Simulation summary

At the r2SCAN+rVV10 on rescaled r2SCAN geometries level, an I interstitial defect in TiC (Fm3̄m, cubic) (I kicks out one C and occupies its site, I2 partial pressure of 1 bar, neglecting compound formation) (remark: not checked against measurements; the small cell strains the interstitial, raising its energy) shows a log10 of the solubility in I atoms per host atom (100 °C) of -135.0, a log10 of the solubility in I atoms per host atom (400 °C) of -76.8 and a log10 of the solubility in I atoms per host atom (800 °C) of -49.7. According to harmonic transition-state theory on RPBE//rev-vdW-DF2, the reaction Al(CH3CH(CH2)CH3)2(dmap)* → Al(CH3CH(CH2)CH3)2* + dmap* on Al/Cu-terminated η2-CuAl(001) (axes b < c < a) (dmap: 1-dimethylamino-2-propoxide) (remark: the barrier may be far too high, as the path may not begin at the reactant's lowest pose) has a log10 of the forward rate constant in s⁻¹ (200 °C) of 1.1, a log10 of the forward rate constant in s⁻¹ (300 °C) of 3.4, a log10 of the forward rate constant in s⁻¹ (400 °C) of 5.0, a log10 of the backward rate constant in s⁻¹ (300 °C, per site at unit coverages) of 4.3 and a log10 of the reaction probability per collision from the gas (300 °C) of -15.8. At the r2SCAN ΔSCF on r2SCAN+rVV10 geometries level, a surface Zr atom (bonded to 6 O, and to As of the adsorbate; 1.1 Å below the adsorbate-free surface's top heavy atom) beside intact adsorbed AsH3 on clean monoclinic ZrO₂(1̄11) surface (adsorbate coverage of 0.75 per nm²) (remark: its lab check passed, but had no case like this; less sure for a transition metal in a compound) shows a core-level Zr 3d5/2 binding-energy shift (relative to the substrate's own line) of 0.13 eV, an initial-state part of the Zr 3d5/2 shift (relative to the substrate's own line) of 0.15 eV and a final-state (screening) part of the Zr 3d5/2 shift (relative to the substrate's own line) of -0.02 eV. According to r2SCAN+rVV10 on rescaled r2SCAN geometries, a C interstitial defect in TiB₂ (P6/mmm, hexagonal) (other low-energy C site, coordination shell 4 B + 2 Ti, distance to nearest ideal Ti position 1.54 Å) (remark: not checked against measurements) has a relative energy (above r2SCAN's most stable site, which has C next to 2 B, host B displaced off the lattice sites; without zero-point energy) of 0.05 eV. According to rev-vdW-DF2, a 4-atom Mn cluster on the bare, p(2×2)-reconstructed Si(100) surface with buckled dimers (most stable structure located, not reacted with the substrate) (remark: the same calculation in r2SCAN+rVV10 missed its lab check; its magnetic state differs between methods; the flat form isn't level) has a binding energy per atom against free atoms (positive if bound) of 3.11 eV. At the DFT-r2SCAN level, a Ga atom (neighbours O at 1.80, 1.88, 1.89 and 1.92 Å; nearest metal Ga at 3.04 Å) in amorphous InGaZnO_x (In/Ga/Zn molar ratio 1/2/1) (sample 5, generated by quenching, no defect introduced) (remark: not checked against measurements; a learned potential made the glass) shows an initial-state Ga 1s binding-energy shift (relative to its element's mean in the defect-free film) of 0.54 eV. According to B3LYP-D4/C-PCM, the first transition state in the aqueous cleavage of the Ta-N bond of TaO(OH)2-NHTaO(OH)2 (a cluster model of the oxidised surface of a nitride of Ta) by HF2⁻ (3 further explicit waters, etchant at 1 mol/L, a path on which the metal first binds the new group; at this point: Ta-F forms) has a Ta-N distance (bond to the leaving group) of 2.198 Å, a magnitude of the imaginary frequency of 95 cm-1, a Ta-F distance (forming bond) of 3.044 Å and an angle between the forming bond and the bond to the leaving group of 95 degrees. According to DFT-HSE06, F on O's site next to Ga on Al's site in theta-Al2O3 (C2/m) (charge 0, spin 1/2, on the Al site with 4 O at a mean 1.77 Å and the O site with 3 Al at a mean 1.83 Å, about Cs symmetry, nucleus: F with 2 Al at 1.85 Å, part of the defect, 2.21 Å from the atom with the most spin) (remark: this charge is never the stable one; in a test radical the isotropic part was over 25% off the all-electron value) has a principal ¹⁹F hyperfine value (smallest in size) of 1372 MHz, a principal ¹⁹F hyperfine value (middle in size) of 1373 MHz, a principal ¹⁹F hyperfine value (largest in size) of 1703 MHz and a core-polarization part of the isotropic ¹⁹F hyperfine coupling of -48.1 MHz. At the PBEsol on r2SCAN geometries level, Au replacing N in Ta₄N₅ (I4/m, tetragonal) (lowest-energy inequivalent site) (remark: not checked against measurements) shows a solution energy (against bulk Au and N2) of 5.10 eV. According to TASK on r2SCAN+rVV10 geometries, a shorted capacitor of polar (Pca21) Hf0.5Zr0.5O2 (111) between Rh(111) electrodes (6 cation planes thick, ordered alloy, fcc Rh strained to fit the film, abrupt single-domain model, polarization counted from cubic fluorite, with 1/2 N added for each outermost cation at its top interface, at the bottom electrode) (remark: the same calculation in r2SCAN+rVV10 missed its lab check; includes any change in the interface's bonding) has a change in the electron barrier on polarization switching (pointing away from the electrode minus toward it) of -0.06 eV. According to PBEsol on HSE06 geometries, F replacing O adjacent to P replacing Si in sinoite (Si₂N₂O) (charge -1, spin 1/2, about C1 symmetry, nucleus: N with 2 Si at 1.66 to 1.67 Å and 1 P at 2.13 Å, 2.13 Å from the atom with the most spin) (remark: this charge is never the stable one) has an isotropic ¹⁴N hyperfine coupling a of 56.9 MHz, an axial ¹⁴N hyperfine coupling b (A∥ = a + 2b) of 5.08 MHz, a quadrupole coupling eQVzz/h of ¹⁴N of -1.79 MHz and a net spin on the atom (in its Voronoi cell) of 0.121 electrons. At the PBEsol on r2SCAN+rVV10 geometries level, a shorted MIM structure of (001)-oriented P4mm PbZr₀.₅Ti₀.₅O₃ with (101)-oriented, oxygen-terminated IrO₂ plates (11 cation planes thick, ending in PbO, ordered alloy, rutile IrO2 strained to fit the film, single domain) (remark: the same calculation in r2SCAN+rVV10 missed its lab check; the electrode is strained by up to 5.9%; an interface reacted; includes any change in the interface's bonding) shows a change in the electron barrier on polarization switching (pointing away from the electrode minus toward it) of 0.42 eV. According to PBEsol on HSE06 geometries, N replacing P adjacent to a H interstitial defect in cubic InP (F4̄3m, cubic) (defect charge 0, electron spin 1/2, point symmetry close to C_3v) has a net spin on all the H atoms of 0.18 electrons, a net spin on all the In atoms of 0.40 electrons, a net spin on all the N atoms of 0.06 electrons and a net spin on all the P atoms of 0.37 electrons. According to DFT-PBEsol, Zr (P6₃/mmc, hexagonal) (sheared along [21̄1̄0] on (0001), cell otherwise free to relax) (remark: the same calculation in r2SCAN missed its lab check) has an ideal shear strength (first peak of the true stress) of 2.37 GPa. At the r2SCAN+rVV10 on rescaled r2SCAN geometries level, O bound to the B vacancy in TaB₂ (P6/mmm, hexagonal) (O neighboring 1 B, incl. B vacancy formation, μ_O from O₂(g), μ_B from pure B) (remark: not checked against measurements; the real crystal is probably full of vacancies, unlike this ideal one) shows a solution energy (without zero-point energy) of 0.28 eV and a solution energy (with zero-point energy from r2SCAN) of 0.33 eV. According to DFT-r2SCAN, Ni-site Hf in amorphous Ni₅₀Ta₅₀ (site average) (remark: a learned potential made the glass) has a Bader charge of Hf of 1.11 e, a Bader volume of Hf of 13.8 Å³, a magnetic moment of Hf of 0 μB and a distance from Hf to its nearest atom of 2.45 Å.